Computed values

a single Al adatom at an Cu-substituted B-type step of Al(111), with every second edge atom replaced by Cu was studied in transition-state theory on RPBE with r²SCAN+rVV10's prefactor (remark: the same calculation in r2SCAN+rVV10 missed its lab check on barriers; the added element's arrangement is assumed), where its terrace site-to-site jump frequency per path at 25 °C equals 1.4e+10 s⁻¹, its terrace site-to-site jump frequency per path at 100 °C equals 4.2e+10 s⁻¹ and its terrace site-to-site jump frequency per path at 250 °C equals 1.4e+11 s⁻¹.

Cu/Os(0001) (single adatom, B step, triangular microfacet) was studied in transition-state theory on r²SCAN+rVV10 (remark: this method missed its lab check on barriers; only a scale, as the barrier is under 3 kT), where its terrace site-to-site jump frequency per path at 400 °C equals 1.2e+11 s⁻¹.